MnLiCsSe₂ (I-4m2) / r2SCAN meta-GGA / mean Mn spin magnetic moment including the spin polarization it induces: 4.85 μ_B